First-principles data

Crystal & Space group & Theory & Result \\
\hline
Ge$_4$Te$_2$SeS & Fmm2, no. 42 & r2SCAN+rVV10 & electrons per atom (filled shells, Ge 4s) 1.9; band centre from the Fermi level (filled shells, Ge 4s) -7.58 eV; electrons per atom (filled shells, Ge 4p) 2.1; electrons per atom (filled shells, Te 5s) 1.7; band centre from the Fermi level (filled shells, Te 5s) -11.87 eV; electrons per atom (filled shells, Te 5p) 4.0 \\
Ba$_2$Mg$_3$Zn$_4$ & Cmce, no. 64 & r2SCAN & electrons per atom (filled shells, Ba 5p) 6.0; band centre from the Fermi level (filled shells, Ba 5p) -13.92 eV; electrons per atom (filled shells, Zn 3d) 10; band centre from the Fermi level (filled shells, Zn 3d) -7.31 eV \\
NdMg$_2$Ni$_9$ & R-3m, no. 166 & r2SCAN & electrons per atom (filled shells, Nd 5d) 2.7; band centre from the Fermi level (filled shells, Nd 5d) -2.95 eV; electrons per atom (filled shells, Ni 3d) 8.9; band centre from the Fermi level (filled shells, Ni 3d) -1.91 eV \\
Ti$_4$Ru$_7$Ge$_6$ & Im-3m, no. 229 & r2SCAN & electrons per atom (filled shells, Ge 4p) 2.9; band centre from the Fermi level (filled shells, Ge 4p) -3.70 eV \\
Ba$_8$RhPd$_2$ & C2/m, no. 12 & r2SCAN+rVV10 & electrons per atom (filled shells, Ba 5p) 6.0; band centre from the Fermi level (filled shells, Ba 5p) -14.28 eV; electrons per atom (filled shells, Rh 4d) 9.1; band centre from the Fermi level (filled shells, Rh 4d) -2.02 eV; electrons per atom (filled shells, Pd 4d) 9.7; band centre from the Fermi level (filled shells, Pd 4d) -2.66 eV \\
ErPN2 & P21/m & r2SCAN & electrons per atom (filled shells, Er 5d) 1.4; band centre from the valence band top (filled shells, Er 5d) -4.54 eV; electrons per atom (filled shells, P 3p) 2.2; band centre from the valence band top (filled shells, P 3p) -6.55 eV; electrons per atom (filled shells, N 2p) 4.3; band centre from the valence band top (filled shells, N 2p) -4.10 eV \\
Se3 Tl3 U1 & P2₁/m & r2SCAN+rVV10 & electrons per atom (filled shells, Tl 6s) 1.8; band centre from the Fermi level (filled shells, Tl 6s) -6.04 eV; electrons per atom (filled shells, Tl 6p) 1.1; electrons per atom (filled shells, U 6d) 2.1; electrons per atom (filled shells, U 5f) 3.1; band centre from the Fermi level (filled shells, U 5f) -0.73 eV \\
CuZnRhF$_6$ & P4$_2$nm, no. 102 & r2SCAN & electrons per atom (filled shells, Cu 3d) 9.7; band centre from the valence band top (filled shells, Cu 3d) -0.58 eV; electrons per atom (filled shells, Zn 3d) 10; band centre from the valence band top (filled shells, Zn 3d) -6.52 eV; electrons per atom (filled shells, Rh 4d) 7.2; band centre from the valence band top (filled shells, Rh 4d) -2.97 eV \\
La$_3$Au$_2$In$_9$ & Immm, no. 71 & r2SCAN & electrons per atom (filled shells, La 5d) 2.2; band centre from the Fermi level (filled shells, La 5d) -2.09 eV; electrons per atom (filled shells, La 4f) 0.1; band centre from the Fermi level (filled shells, La 4f) -1.54 eV; electrons per atom (filled shells, Au 5d) 9.6; band centre from the Fermi level (filled shells, Au 5d) -4.94 eV \\
Li$_2$Mn$_3$PuS$_6$ & C2/m, no. 12 & r2SCAN & electrons per atom (filled shells, Mn 3d) 5.3; band centre from the valence band top (filled shells, Mn 3d) -2.92 eV; electrons per atom (filled shells, Pu 6d) 2.5; electrons per atom (filled shells, Pu 5f) 5.2; band centre from the valence band top (filled shells, Pu 5f) -1.37 eV; electrons per atom (filled shells, S 3p) 4.9 \\
Ni$_2$HfGa & P6$_3$/mmc, no. 194 & r2SCAN & electrons per atom (filled shells, Ni 3d) 8.8; band centre from the Fermi level (filled shells, Ni 3d) -2.12 eV; electrons per atom (filled shells, Hf 5d) 3.0; band centre from the Fermi level (filled shells, Hf 5d) -2.57 eV; electrons per atom (filled shells, Ga 4s) 1.2; band centre from the Fermi level (filled shells, Ga 4s) -7.30 eV \\
Cr$_3$Te$_2$S$_2$ & C2/m, no. 12 & r2SCAN & electrons per atom (filled shells, Cr 3d) 4.8; band centre from the Fermi level (filled shells, Cr 3d) -2.67 eV; electrons per atom (filled shells, Te 5s) 1.8; band centre from the Fermi level (filled shells, Te 5s) -11.77 eV; electrons per atom (filled shells, Te 5p) 4.5; band centre from the Fermi level (filled shells, Te 5p) -3.34 eV \\